First-principles data

We ran LAK on r²SCAN geometries on an O atom (bonded to 1 Ga and 2 Zn; to 1 In, 1 Ga and 2 Zn without the defect; 3.58 Å from the defect) at interstitial H (charge -1; as H on metal; nearest metals Zn at 1.7 Å, Zn at 1.8 Å, Ga at 3.0 Å, Ga at 3.0 Å and Zn at 3.2 Å) in amorphous InGaZnO₄ (a-InGaZnO₄) (remark: such values missed their lab check; a learned potential made the glass; usually not the lowest form at this charge; the sign means little, as η is near 1) and found that its quadrupole coupling C_Q of ¹⁷O is -2.31 MHz.